ruthenium aluminide (No. 221), [111] tensile deformation with full transverse and shear relaxation / r2SCAN meta-GGA (remark: run without spin, though a magnetic state lies lower at the highest stress; past the first instability in r2SCAN) / transverse strain perpendicular to the loading direction and to [1-10] at 15% tensile strain: -3.6 % / transverse strain perpendicular to the loading direction and to [1-10] at 17.5% tensile strain: -4.2 % / transverse strain perpendicular to the loading direction and to [1-10] at 20% tensile strain: -4.9 % / transverse strain perpendicular to the loading direction and to [1-10] at 22.5% tensile strain: -5.5 % / transverse strain perpendicular to the loading direction and to [1-10] at 25% tensile strain: -6.0 % / transverse strain perpendicular to the loading direction and to [1-10] at 27.5% tensile strain: -6.6 %
nickel monosilicide (No. 62), structure type MnP, lattice parameters b < a < c, [011] tensile test under uniaxial stress conditions / r2SCAN meta-GGA (remark: the structure may change to another form before the highest stress) / [100] lateral strain at a longitudinal tensile strain of 15%: -4.9 % / [100] lateral strain at a longitudinal tensile strain of 17.5%: -6.1 % / [100] lateral strain at a longitudinal tensile strain of 18.8%: -6.6 % / [100] lateral strain at a longitudinal tensile strain of 19.4%: -6.9 %
gallium arsenide (No. 216), relaxed [111] tensile loading at a fixed hydrostatic pressure of 8 GPa, with the pressurized crystal as the stress and strain reference / r2SCAN meta-GGA / [1-10] lateral strain at a longitudinal tensile strain of 1%: -0.2 % / [1-10] lateral strain at a longitudinal tensile strain of 2.5%: -0.6 % / [1-10] lateral strain at a longitudinal tensile strain of 5%: -1.1 % / [1-10] lateral strain at a longitudinal tensile strain of 7.5%: -1.5 % / [1-10] lateral strain at a longitudinal tensile strain of 10%: -1.9 % / [1-10] lateral strain at a longitudinal tensile strain of 12.5%: -2.2 %
TiN (Fm-3m), under a constant hydrostatic pressure of 4 GPa, in tension along [111], other stresses relaxed, stress and strain counted from the hydrostatic state / r2SCAN meta-GGA / [1-10] lateral strain at a longitudinal tensile strain of 1%: -0.2 % / [1-10] lateral strain at a longitudinal tensile strain of 2.5%: -0.6 % / [1-10] lateral strain at a longitudinal tensile strain of 5%: -1.1 % / [1-10] lateral strain at a longitudinal tensile strain of 7.5%: -1.6 % / [1-10] lateral strain at a longitudinal tensile strain of 10%: -2.1 % / [1-10] lateral strain at a longitudinal tensile strain of 12.5%: -2.5 %
niobium nitride (No. 225), [110] tensile deformation with full transverse and shear relaxation / r2SCAN meta-GGA (remark: in r2SCAN the structure is unstable, or nearly so, even before it's strained) / [001] lateral strain at a longitudinal tensile strain of 1%: -0.1 % / [001] lateral strain at a longitudinal tensile strain of 2.5%: -0.2 % / [001] lateral strain at a longitudinal tensile strain of 5%: -0.6 % / [001] lateral strain at a longitudinal tensile strain of 6.2%: -0.8 % / [001] lateral strain at a longitudinal tensile strain of 6.6%: -0.8 % / [001] lateral strain at a longitudinal tensile strain of 6.9%: -0.9 %
purple plague (No. 225), fluorite structure, uniaxial tension along [100], all other stress components relaxed / r2SCAN meta-GGA (remark: past the first instability in r2SCAN) / [010] lateral strain at a longitudinal tensile strain of 17.5%: -5.9 % / [010] lateral strain at a longitudinal tensile strain of 20%: -6.5 % / [010] lateral strain at a longitudinal tensile strain of 22.5%: -7.0 % / [010] lateral strain at a longitudinal tensile strain of 25%: -7.5 % / [010] lateral strain at a longitudinal tensile strain of 27.5%: -8.0 % / [010] lateral strain at a longitudinal tensile strain of 30%: -8.3 %
cobalt disilicide (No. 225), fluorite structure, [100] tension at a constant hydrostatic pressure of 4 GPa, other stress components relaxed, stress and strain relative to the hydrostatic state / r2SCAN meta-GGA (remark: run without spin, though a magnetic state lies lower at the highest stress; past the first instability in r2SCAN) / transverse strain perpendicular to the loading direction and to [010] at 30% tensile strain: -7.9 % / transverse strain perpendicular to the loading direction and to [010] at 32.5% tensile strain: -8.2 % / transverse strain perpendicular to the loading direction and to [010] at 35% tensile strain: -8.5 % / transverse strain perpendicular to the loading direction and to [010] at 37.5% tensile strain: -8.8 % / transverse strain perpendicular to the loading direction and to [010] at 40% tensile strain: -9.1 % / transverse strain perpendicular to the loading direction and to [010] at 42.5% tensile strain: -9.3 %
TiSi2 (Fddd), C54 structure, axes b < a < c, in tension along [101], other stresses relaxed / r2SCAN meta-GGA / transverse strain perpendicular to the loading direction and to [010] at 15% tensile strain: -4.6 % / transverse strain perpendicular to the loading direction and to [010] at 15.7% tensile strain: -4.7 % / transverse strain perpendicular to the loading direction and to [010] at 16.2% tensile strain: -4.9 % / transverse strain perpendicular to the loading direction and to [010] at 16.9% tensile strain: -5.1 % / transverse strain perpendicular to the loading direction and to [010] at 17.5% tensile strain: -5.3 %
tantalum (No. 229), [210] tensile deformation with full transverse and shear relaxation / r2SCAN meta-GGA / [001] lateral strain at a longitudinal tensile strain of 15%: -7.8 % / [001] lateral strain at a longitudinal tensile strain of 17.5%: -8.4 % / [001] lateral strain at a longitudinal tensile strain of 18.8%: -8.8 % / [001] lateral strain at a longitudinal tensile strain of 20%: -9.6 %
Si (Fd-3m), in tension along [210], other stresses relaxed / r2SCAN meta-GGA / transverse strain perpendicular to the loading direction and to [001] at 15% tensile strain: -1.0 % / transverse strain perpendicular to the loading direction and to [001] at 17.5% tensile strain: -1.0 % / transverse strain perpendicular to the loading direction and to [001] at 20% tensile strain: -0.9 % / transverse strain perpendicular to the loading direction and to [001] at 22.5% tensile strain: -0.9 % / transverse strain perpendicular to the loading direction and to [001] at 25% tensile strain: -1.0 %
molybdenum (No. 229), [111] tensile deformation with full transverse and shear relaxation / r2SCAN meta-GGA / transverse strain perpendicular to the loading direction and to [1-10] at 15% tensile strain: -4.3 % / transverse strain perpendicular to the loading direction and to [1-10] at 17.5% tensile strain: -4.8 % / transverse strain perpendicular to the loading direction and to [1-10] at 20% tensile strain: -5.4 %
copper (No. 225), relaxed [111] tensile loading at a fixed hydrostatic pressure of −2 GPa, stress and strain measured from equilibrium at that pressure / r2SCAN meta-GGA (remark: past the first instability in r2SCAN) / transverse strain perpendicular to the loading direction and to [1-10] at 12.5% tensile strain: -2.1 % / transverse strain perpendicular to the loading direction and to [1-10] at 15% tensile strain: -2.3 % / transverse strain perpendicular to the loading direction and to [1-10] at 15.6% tensile strain: -2.4 % / transverse strain perpendicular to the loading direction and to [1-10] at 16.2% tensile strain: -2.5 % / transverse strain perpendicular to the loading direction and to [1-10] at 17.5% tensile strain: -2.6 % / transverse strain perpendicular to the loading direction and to [1-10] at 20% tensile strain: -2.8 %
gallium nitride (No. 186), wurtzite-type, compressed along [2-1-10] with transverse and shear stresses relaxed to zero / r2SCAN meta-GGA (remark: past the peak, where the crystal may have given way; past the first instability in r2SCAN) / ε_trans (⊥ load, ⊥ [0001]) at ε_axial = −28%: 9.1 %
AlN (P63mc), ordered alloy with Ga on 1 of 4 Al sites, wurtzite structure, neutral Al3GaN4 cell of symmetry P3m1, Ga fills whole (0001) planes, in tension along [0001], other stresses relaxed / r2SCAN meta-GGA / [2-1-10] lateral strain at a longitudinal tensile strain of 15%: -1.2 % / [2-1-10] lateral strain at a longitudinal tensile strain of 16.2%: -1.2 % / [2-1-10] lateral strain at a longitudinal tensile strain of 17.5%: -1.1 %
germanium (No. 227), relaxed [100] tensile loading at a fixed hydrostatic pressure of 4 GPa, with the pressurized crystal as the stress and strain reference / r2SCAN meta-GGA / [010] lateral strain at a longitudinal tensile strain of 1%: -0.3 % / [010] lateral strain at a longitudinal tensile strain of 2.5%: -0.7 % / [010] lateral strain at a longitudinal tensile strain of 5%: -1.3 % / [010] lateral strain at a longitudinal tensile strain of 7.5%: -1.9 % / [010] lateral strain at a longitudinal tensile strain of 10%: -2.4 % / [010] lateral strain at a longitudinal tensile strain of 12.5%: -2.8 %
SrTiO3 (Pm-3m), cubic perovskite structure, in tension along [110], other stresses relaxed / r2SCAN meta-GGA (remark: in r2SCAN the structure is unstable, or nearly so, even before it's strained; run without spin, though a magnetic state lies lower at the highest stress) / [001] lateral strain at a longitudinal tensile strain of 15%: -2.9 % / [001] lateral strain at a longitudinal tensile strain of 17.5%: -3.2 % / [001] lateral strain at a longitudinal tensile strain of 20%: -3.5 % / [001] lateral strain at a longitudinal tensile strain of 22.5%: -3.8 % / [001] lateral strain at a longitudinal tensile strain of 25%: -4.0 % / [001] lateral strain at a longitudinal tensile strain of 27.5%: -4.1 %